DFT results

crystal & space group & method & formation energy referenced to the P$\bar{6}$ phases of KLaCdF$_6$ and AgLaCdF$_6$ [meV per atom] \\
\hline
hexagonal Cd$_2$La$_2$AgKF$_{12}$ & P$\bar{6}$ & PBEsol & 0.758 \\